Formula  Space group  Case  Method  Remark  Result
α-quartz SiO2  P3221  C on Si's site next to Zr on Si's site, charge +1, spin 1/2, about C1 symmetry, nucleus: O with 2 Si at 1.60 to 1.63 Å, 2.52 Å from the atom with the most spin  r²SCAN on HSE06 geometries  in a test radical the isotropic part was over 25% off the all-electron value  isotropic ¹⁷O hyperfine coupling a -6.72 MHz; axial ¹⁷O hyperfine coupling b (A∥ = a + 2b) -15.0 MHz
monoclinic HfO2  -  S_O-V_O associate, on the O site with 3 Hf neighbours at a mean 2.08 Å and the O site with 3 Hf neighbours at a mean 2.08 Å, net spin 0 μB at charge +2 and 1 μB at charge +1, in a metastable form at charge +1  HISS  it has rearranged away from the named sites  mass-weighted displacement ΔQ between the charge states (+2/+1) 4.18 amu^½ Å; largest displacement of an atom between the charge states (+2/+1) 0.29 Å
Pb at the Σ5 (210)[001] symmetric tilt grain boundary in bcc Mo  -  one solute atom per 0.89 nm²  DFT (PBEsol)  only its sign in r2SCAN was checked against measurements  Rice-Wang change in the work of separation per solute atom (negative if embrittling) (solute at its most stable site on either fracture surface) -2.76 eV
dissociation of adsorbed CHCHCHCHCH into adsorbed CHCHCCHCH and H on Rh(100)  -  -  r²SCAN+rVV10//rev-vdW-DF2  the same calculation in rev-vdW-DF2 missed its lab check  activation barrier from the adsorbed reactant 0.14 eV
wet-etch step in which HF and H3O⁺ in water jointly break the Ga-N bond of the GaN cluster model Ga(OH)2(H2O)-NHGa(OH)2(H2O)  -  3 further explicit waters, etchant at 1 mol/L, its parts already together, a path on which the metal first binds the new group  PBE0-D3(BJ)/SMD//B3LYP-D4  this method missed its lab check; rough, as its top isn't a saddle; the metal has fewer neighbors than in many solids, so may react far more easily than its film; the metal may hold too few waters; ωB97M-V's barriers on metals are below measured ones; forms with a further bridge, which can be much lower, were left out  Gibbs energy barrier at 25 °C (largest rise from the reactants or any minimum reached first) 65.0 kJ/mol; log10 of the Eyring rate per bond in s⁻¹ (25 °C, 1 mol/L of preassociated etchant) 1.4
Ru_3 on Cl-terminated Si(100)-(2×1), one Cl per dimer atom  -  lowest form found, including any reaction with the surface  DFT (PBEsol)  the same calculation in r2SCAN+rVV10 missed its lab check; an atom lies within the surface; may include a change of the surface itself; it reacts with the surface, and a lower structure may well be missing  binding energy per atom against isolated adatoms (positive if bound) 0.62 eV